Calculated properties

Formula; Space group; Case; Functional; Remark; Result
ordered Mg0.5Zn0.5Se; P-4m2, tetragonal; Sr substitutional on Zn (SrZn), ordered structure, atoms exchanged with the bulk elements; rev-vdW-DF2 with HSE06 band edges; "not converged with the cell's size; not checked against measurements"; "formation energy with Fermi level in mid gap -1.40 eV; most stable charge with Fermi level in mid gap 0.00 e"
ordered In0.5Al0.5P; P-4m2, tetragonal; Cr substitutional on Al (CrAl), each chemical potential set to the energy per atom of the pure element; HSE06; "a hybrid suits this metal reservoir poorly; not checked against measurements"; "formation energy with Fermi level in mid gap 1.45 eV; most stable charge with Fermi level in mid gap -1 e; formation energy with Fermi level at valence band top (charge +1) 1.55 eV; formation energy with Fermi level at valence band top (charge 0) 1.70 eV; formation energy with Fermi level at valence band top (charge -1) 2.58 eV; formation energy with Fermi level at valence band top (charge -2) 4.83 eV"
CdTe (cadmium telluride); -; P substitutional on Cd (PCd), each chemical potential set to the energy per atom of the pure element; r2SCAN+rVV10 with HSE06 band edges; not checked against measurements; "formation energy with Fermi level in mid gap 2.91 eV; most stable charge with Fermi level in mid gap 1 e"
inverse spinel O4SnZn2; P4_122, tetragonal; Y substitutional on Sn (YSn), each chemical potential set to the energy per atom of the pure element; rev-vdW-DF2 with HSE06 band edges; not checked against measurements; "formation energy with Fermi level in mid gap -2.64 eV; most stable charge with Fermi level in mid gap -1 e"
zinc-blende CdS; -; Bi substitutional on S (BiS), each chemical potential set to the energy per atom of the pure element; r2SCAN with HSE06 band edges; not checked against measurements; "formation energy with Fermi level in mid gap 3.28 eV; most stable charge with Fermi level in mid gap 0.00 e"
A-La2O3; -; Co interstitial (Co_{i}), each chemical potential set to the energy per atom of the pure element; rev-vdW-DF2 with HSE06 band edges; "a lower state may be missing; not checked against measurements"; "formation energy with Fermi level in mid gap 3.01 eV; most stable charge with Fermi level in mid gap 1 e"
ordered PbZr0.5Ti0.5O3; R3m, rhombohedral; Fe substitutional on Ti (FeTi), each chemical potential set to the energy per atom of the pure element; r2SCAN with HSE06 band edges; not checked against measurements; "formation energy with Fermi level in mid gap 5.45 eV; most stable charge with Fermi level in mid gap -1 e"
rhombohedral Bi2Te3; R-3m; vanadium (V, which isn't a vacancy) on Bi's site, with the pure elements as reservoirs; rev-vdW-DF2 with HSE06 band edges; not checked against measurements; "formation energy with Fermi level in mid gap 0.57 eV; most stable charge with Fermi level in mid gap 0.00 e"
B4C; Cm, monoclinic; Se substitutional on C (SeC), substitutional 2a site bonded to 6 B, mean bond length at the site 1.74 Å, atoms exchanged with the pure elemental phases; r2SCAN with HSE06 band edges; "not converged with the cell's size; not checked against measurements"; "formation energy with Fermi level in mid gap 5.67 eV; most stable charge with Fermi level in mid gap 2 e"
ordered Mg0.125Zn0.875Se; F-43m, cubic; Ag interstitial (Ag_{i}), ordered structure, atoms exchanged with the bulk elements; r2SCAN with HSE06 band edges; "a lower state may be missing; not checked against measurements"; "formation energy with Fermi level in mid gap 1.48 eV; most stable charge with Fermi level in mid gap 1 e"
Dy2O3 (dysprosium oxide); Ia-3, cubic; Ti interstitial (Ti_{i}), each chemical potential set to the energy per atom of the pure element; r2SCAN with HSE06 band edges; "a lower state may be missing; an unsure finite-size correction; the guest's 4f shell is frozen; not checked against measurements"; "formation energy with Fermi level in mid gap -0.04 eV; most stable charge with Fermi level in mid gap 3 e"
InAl3As4; P-43m; interstitial C, an ordered alloy, with the pure elements as reservoirs; r2SCAN with HSE06 band edges; "a lower state may be missing; not checked against measurements"; "formation energy with Fermi level in mid gap 4.45 eV; most stable charge with Fermi level in mid gap 0.00 e"
ordered AlSb0.75As0.25; P-43m, cubic; I substitutional on Sb (ISb), ordered structure, atoms exchanged with the bulk elements; r2SCAN+rVV10 with HSE06 band edges; not checked against measurements; "formation energy with Fermi level in mid gap 1.23 eV; most stable charge with Fermi level in mid gap 2 e"
ordered Ga0.75Al0.25P; P-43m, cubic; Re substitutional on Al (ReAl), ordered structure, atoms exchanged with the bulk elements; r2SCAN with HSE06 band edges; not checked against measurements; "formation energy with Fermi level in mid gap 2.91 eV; most stable charge with Fermi level in mid gap 0.00 e"
zinc-blende GaSb; F-43m; Sr on Ga's site, with the pure elements as reservoirs; rev-vdW-DF2 with HSE06 band edges; "an unsure finite-size correction; not converged with the cell's size; not checked against measurements"; "formation energy with Fermi level in mid gap 0.43 eV; most stable charge with Fermi level in mid gap -1 e"
cubic SZn; -; Mg substitutional on Zn (MgZn), each chemical potential set to the energy per atom of the pure element; r2SCAN with HSE06 band edges; not checked against measurements; "formation energy with Fermi level in mid gap -1.22 eV; most stable charge with Fermi level in mid gap 0.00 e"
ordered Hf0.5Zr0.5O2; Cmmm, orthorhombic; Rh substitutional on Zr (RhZr), each chemical potential set to the energy per atom of the pure element; rev-vdW-DF2 with HSE06 band edges; not checked against measurements; "formation energy with Fermi level in mid gap 8.39 eV; most stable charge with Fermi level in mid gap -1 e"
wurtzite InN; P63mc; Au on In's site, with the pure elements as reservoirs; r2SCAN with HSE06 band edges; "an unsure finite-size correction; not checked against measurements"; "formation energy with Fermi level in mid gap 4.25 eV; most stable charge with Fermi level in mid gap 2 e"
Al7BN8; Cm, monoclinic; Er substitutional on Al (ErAl), chemically ordered alloy, 4b position with a first shell of 4 N at a mean radius of 1.90 Å, each μ fixed at its elemental-phase value; rev-vdW-DF2 with HSE06 band edges; "not converged with the cell's size; the guest's 4f shell is frozen; not checked against measurements"; "formation energy with Fermi level in mid gap 1.39 eV; most stable charge with Fermi level in mid gap 0.00 e"
luzonite Ga3AlAs4; P-43m; W on Ga's site, an ordered alloy, with the pure elements as reservoirs; HSE06; "a hybrid suits this metal reservoir poorly; not checked against measurements"; "formation energy with Fermi level in mid gap 3.64 eV; most stable charge with Fermi level in mid gap 1 e; formation energy with Fermi level at valence band top (charge +1) 2.80 eV; formation energy with Fermi level at valence band top (charge 0) 3.78 eV; formation energy with Fermi level at valence band top (charge -1) 5.36 eV"
antiferroelectric O3PbZr; -; Ag interstitial (Ag_{i}), each chemical potential set to the energy per atom of the pure element; rev-vdW-DF2 with HSE06 band edges; "a lower state may be missing; not checked against measurements"; "formation energy with Fermi level in mid gap 2.36 eV; most stable charge with Fermi level in mid gap 1 e"
ordered Mg0.75Cd0.25Te; P-43m, cubic; Rh substitutional on Mg (RhMg), ordered structure, atoms exchanged with the bulk elements; rev-vdW-DF2 with HSE06 band edges; not checked against measurements; "formation energy with Fermi level in mid gap 3.39 eV; most stable charge with Fermi level in mid gap 0.00 e"
cubic AsB; -; Bi substitutional on B (BiB), each chemical potential set to the energy per atom of the pure element; rev-vdW-DF2 with HSE06 band edges; "not converged with the cell's size; not checked against measurements"; "formation energy with Fermi level in mid gap 6.23 eV; most stable charge with Fermi level in mid gap 1 e"
rhombohedral Bi2Se3; -; O substitutional on Se (OSe), at the 6c position, 3 × Bi at ⟨d⟩ = 2.85 Å, Δμ = 0 for every species exchanged, relative to its elemental phase; rev-vdW-DF2 with HSE06 band edges; "a lower state may be missing; not checked against measurements"; "formation energy with Fermi level in mid gap -0.81 eV; most stable charge with Fermi level in mid gap 0.00 e"
In3AlAs4; P-43m; interstitial Au, an ordered alloy, with the pure elements as reservoirs; r2SCAN+rVV10 with HSE06 band edges; "a lower state may be missing; not checked against measurements"; "formation energy with Fermi level in mid gap 1.53 eV; most stable charge with Fermi level in mid gap 1 e"
t-HfO2; -; Ti interstitial (Ti_{i}), each chemical potential set to the energy per atom of the pure element; HSE06; "a lower state may be missing; a hybrid suits this metal reservoir poorly; not checked against measurements"; formation energy with Fermi level in mid gap -0.42 eV
B-Nb2O5; -; K substitutional on Nb (KNb), each chemical potential set to the energy per atom of the pure element; HSE06; "a hybrid suits this metal reservoir poorly; not checked against measurements"; "formation energy with Fermi level in mid gap 9.89 eV; most stable charge with Fermi level in mid gap -2 e; formation energy with Fermi level at valence band top (charge +4) 4.34 eV; formation energy with Fermi level at valence band top (charge +3) 5.81 eV; formation energy with Fermi level at valence band top (charge 0) 10.37 eV; formation energy with Fermi level at valence band top (charge -1) 12.03 eV"
ordered Ga0.25Al0.75P; P-43m, cubic; Ca substitutional on Ga (CaGa), ordered structure, atoms exchanged with the bulk elements; HSE06; not checked against measurements; "formation energy with Fermi level in mid gap 0.71 eV; most stable charge with Fermi level in mid gap -1 e; formation energy with Fermi level at valence band top (charge -1) 1.86 eV"
ordered Ga0.875Al0.125As; F-43m, cubic; Sn substitutional on Al (SnAl), ordered structure, atoms exchanged with the bulk elements; HSE06; not checked against measurements; "formation energy with Fermi level in mid gap 1.31 eV; most stable charge with Fermi level in mid gap 1 e; formation energy with Fermi level at valence band top (charge +1) 0.56 eV"
rhombohedral BaO3Ti; -; Gd substitutional on Ti (GdTi), each chemical potential set to the energy per atom of the pure element; r2SCAN with HSE06 band edges; "the guest's 4f shell is frozen; not checked against measurements"; "formation energy with Fermi level in mid gap 1.45 eV; most stable charge with Fermi level in mid gap -1 e"
orthorhombic Bi2O9SrTa2; Cmc2_1, orthorhombic; C substitutional on Bi (CBi), each chemical potential set to the energy per atom of the pure element; rev-vdW-DF2 with HSE06 band edges; not checked against measurements; "formation energy with Fermi level in mid gap 1.19 eV; most stable charge with Fermi level in mid gap 1 e"
cubic BP; -; Re substitutional on B (ReB), each chemical potential set to the energy per atom of the pure element; HSE06; "a hybrid suits this metal reservoir poorly; not checked against measurements"; "formation energy with Fermi level in mid gap 4.17 eV; most stable charge with Fermi level in mid gap 0.00 e; formation energy with Fermi level at valence band top (charge +1) 4.14 eV; formation energy with Fermi level at valence band top (charge 0) 4.17 eV"